Simulation summary

When the monoclinic AuCu₂In₄(100) surface (C2/m, no. 12) (7.1 Å thick film) is calculated with HSE06, the computed Eg is 0.00 eV. We ran HSE06 on triclinic NaLi₃H₁₂Si₈O₂₄ (P1, no. 1) (remark: doubtful: it includes the strain energy of another functional's geometry) and found that its energy of mixing ΔE_mix (reference states: NaH₃Si₂O₆ and LiH₃Si₂O₆, both in space group Fdd2) is 0.221 meV atom⁻¹. We ran LDA+U on the tetragonal TbCo₂B₂(100) surface (I4/mmm, no. 139) (3.5 Å thick film) (remark: not the ground state) and found that its workfunction is 3.61 eV. When the (10-11) surface of RaSb2O6 (P-31m) (11.0 Å film) is calculated with HSE06, the computed smallest valence-to-conduction band gap at the same k-point is 4.184 eV. We ran r²SCAN on the tetragonal Ti₅Te₄(101) surface (I4/m, no. 87) (6.9 Å thick film) and found that its surface energy per unit area is 1.15 J/m^2. When the cubic HfAu₂Zn(110) surface (Fm3̄m, no. 225) (4.6 Å thick film) is calculated with PBEsol, the workfunction is 4.53 eV. When the monoclinic NiVO₄(110) surface (C2/c, no. 15) (9.0 Å thick film) is calculated with HSE06, the maximum site-projected spin moment is 1.752 μB. When the orthorhombic Mg₆Sn₅Bi(001) surface (Immm, no. 71) (21.7 Å thick film) is calculated with N12, the workfunction is 3.55 eV. We ran PBEsol on the neutral F vacancy (3-fold site) in orthorhombic KCd₂F₅ (Immm, no. 71) (32-atom supercell, referenced to the pure elements) and found that its defect formation enthalpy ΔHf is 4.42 eV. When the tetragonal V₅Cr₄(110) surface (I4/mmm, no. 139) (12.3 Å thick film) is calculated with MGGAC, the workfunction is 5.06 eV. We ran r2SCAN+rVV10 on neutral antisite Mo on the W sublattice (site 2 of 4) in monoclinic W₄MoS₇Se₃ (Cm, no. 8) (30-atom supercell, referenced to the pure elements) and found that its defect formation enthalpy ΔHf is -0.35 eV. We ran PBEsol on trigonal Cu₄Ga₃AlO₈ (P3̄m1, no. 164) and found that its K0 is 171 GPa. When NaLi2Lu3Rh3Sb3 (Imm2) is calculated with PBEsol, the ΔHf is -0.74 eV atom⁻¹. We ran PBEsol on the (100) surface of Hf2Ti4In3 (C2/m) (6.9 Å film) and found that its workfunction is 3.88 eV. We ran PBEsol on trigonal V₂SnO₆ (P3̄1m, no. 162) and found that its mean atomic volume is 10.4 A^3/atom. We ran HISS on trigonal Ta₂NbSiC₄ (P3m1, no. 156) and found that its near-Fermi-level density of states (DOS, window half-width ≈ 0.4 eV) is 0.318 states/eV per atom. We ran r²SCAN on neutral antisite Mg on the Hf sublattice in monoclinic Mg₃Hf₂TiN₆ (C2/m, no. 12) (simulation box of 36 atoms) and found that its mean outward NN displacement Δr around the defect is 0.042 Å and its maximum host-atom displacement is 0.142 Å. When PtPdIn (C2/m) is calculated with r²SCAN, the minimum interatomic distance is 2.743 Å. We ran r2SCAN+D3(BJ) on a Cl-for-Te substitution in tetradymite-type Bi₂Se₂Te (25% Cl doping) and found that its a-axis lattice constant is 4.246 Å, its cell parameter along the c axis is 29.55 Å, its average distance from the impurity site to the 6 nearest atoms is 3.217 Å and its change in average atomic volume is -0.221 %. We ran r²SCAN on a neutral Te interstitial in trigonal InGeGaTe₃ (P3m1, no. 156) (simulation box of 24 atoms) and found that its near-Fermi-level density of states (DOS, window half-width ≈ 0.4 eV) is 0.342 states/eV per atom. We ran HSE06 on the (0001) surface of Ta3Se4 (P63/m) (8.5 Å film) and found that its computed Eg is 0.00 eV. When the hexagonal Ge₅Si(101̄1) surface (P6̄2m, no. 189) (film thickness: 8.8 Å, termination: H) is calculated with TM, the ionization potential (IP) is 4.72 eV. We ran PBEsol on a Cu-for-Co substitution (site 4 of 7) in trigonal Co₇Pd₂Ni (P3m1, no. 156) (3.57% Cu doping) and found that its a-axis lattice constant is 2.549 Å, its cell parameter along the c axis is 20.32 Å, its average distance from the impurity site to the 12 nearest atoms is 2.544 Å and its change in average atomic volume is 0.200 %. We ran HSE06 on monoclinic MoVPt₂Se₈ (P2, no. 3) (remark: doubtful) and found that its maximum site-projected spin moment is 1.782 μB. When a K-for-Ba substitution in triclinic BaPtBi₃ (P1, no. 1) (1-in-6 replacement) is calculated with PBEsol, the energy of substitution is 1.37 eV. We ran r2SCAN-L on monoclinic SrCu (C2/m, no. 12) and found that its near-Fermi-level density of states (DOS, window half-width ≈ 0.4 eV) is 0.605 states/eV per atom. We ran r²SCAN on the neutral Ni vacancy (site 1 of 5) in tetragonal MoFeNi₁₄ (P4/mmm, no. 123) (simulation box of 32 atoms) and found that its near-Fermi-level density of states (DOS, window half-width ≈ 0.4 eV) is 0.928 states/eV per atom, its spin polarisation in the vicinity of the Fermi level is -57.12 %, its total spin moment per cell is 21.36 μB and its maximum site-projected spin moment is 3.332 μB. When a Mn-for-Ni substitution (next to 12 Ni) in tetragonal Ni₃Fe (P4/mmm, no. 123) (1-in-24 replacement) is calculated with SevenNet-0 (machine-learned potential), the energy of substitution is -0.31 eV. We ran MS0 on a Fe-for-Cr substitution (12-fold site) in cubic Cr₂₃C₆ (Fm3̄m, no. 225) (1-in-23 replacement) and found that its energy of substitution is -0.55 eV. When tetragonal UCu₂Ge₂ (I4/mmm, no. 139) is calculated with PBEsol, the near-Fermi-level density of states (DOS, window half-width ≈ 0.2 eV) is 1.428 states/eV per atom, the spin polarisation in the vicinity of the Fermi level is 79.28 % and the maximum site-projected spin moment is 2.116 μB. When UCu2Ge2 (I4/mmm) is measured, the ordered moment is 1.6 μB (ThCr2Si2 type, for U). We ran HISS on the monoclinic BaSbAs(010) surface (P2₁/m, no. 11) (10.7 Å thick film) and found that its workfunction is 3.35 eV. We ran mBEEF on a Zn-for-Zr substitution in AlB2-type zirconium diboride (1-in-8 replacement) and found that its near-Fermi-level density of states (DOS, window half-width ≈ 0.4 eV) is 0.125 states/eV per atom.